Simulation summary

| Compound | Symmetry | Case | Theory | Remark | Energy per atom referenced to the P63/mmc structure [meV per atom] |
|---|---|---|---|---|---|
| rocksalt boron nitride | - | - | rSCAN | doubtful: it includes the strain energy of another functional's geometry | 1951 |
| rhombohedral carbon (C) | R-3m | initially R-3m, polymorph 1 | optB88-vdW | - | 5.80 |
| lonsdaleite germanium | - | lonsdaleite-type starting structure | LDA | - | 6.74 |